Within DFT-PBEsol, the (110) tetragonal Rh8Al surface (I4/mmm) (thickness t = 17.0 Å) is found to have a calculated band gap Eg of 0.00 eV.
Within DFT-HSE06, a (10-10) slab of CuSe2 (with a thickness of about 10 Å) is found to have a calculated band gap Eg of 0.00 eV.
The (100) surface of Be2SnSiP4 (I-4) (7.8 Å film) was studied in DFT-PBEsol, where its calculated band gap Eg equals 0.00 eV.
the (010) orthorhombic KCNS surface (thickness t = 6.6 Å) was studied in HSE06@PBE, where its calculated band gap Eg equals 5.50 eV.
Within DFT (LDA), the (110) surface of InGeI3 (Cmcm) (16.5 Å film) (remark: doubtful: the cells may differ in a second way, such as a distortion that only some of them made, so their differences needn't come from the stated change) is found to have a calculated band gap Eg of 1.81 eV.
Within DFT-HSE06, the (100) tetragonal V2Pd surface (P4/nmm) (thickness t = 4.4 Å) is found to have a calculated band gap Eg of 0.00 eV.
Within HSE12s, the (10-10) trigonal Cu4Al surface (P-3m1) (thickness t = 9.1 Å) is found to have a calculated band gap Eg of 0.00 eV.
Within LAK, Mg2Pd2Pt4B (I4/mmm) is found to have a calculated band gap Eg of 0.00 eV.